{"compound": "largely disordered Zr3Pd on amorphous Al2O3 with 7 O/nm² between them", "method": "r2SCAN meta-GGA", "remark": "a learned potential made the glass", "work function of the metal surface exposed by separating the interface [eV]": 3.422}
{"compound": "amorphous Al0.9La0.1O1.5 on Ge7Sn", "method": "dielectric-dependent PBE0", "remark": "a learned potential made the glass; this method failed its lab check", "theoretical band gap of the dielectric [eV]": 7.064}
{"compound": "YF3(001)/CoAl(110) interface", "method": "r²SCAN+rVV10 with HSE06 band edges", "electron Schottky barrier [eV]": 3.84}
{"compound": "I4/mmm Sr2ZnN2(001) on Fd-3m Si(100)", "method": "r²SCAN+rVV10", "shortest film–substrate distance [angstrom]": 1.73, "interface dipole potential step ΔV [eV]": -3.57}